Calculations on AgCu3Co2Sb2 (R3m) with MACE-MPA-0 (machine-learned potential) yield a min. optical phonon freq. at Γ (imag. as negative) of 51.82 1/cm.
Calculations on TiSi (No. 65) (-0.8% uniaxial deformation along [001]) with PET-MAD-S 1.6 (machine-learned potential) yield a min. optical phonon freq. at Γ (imag. as negative) of 155.8 1/cm.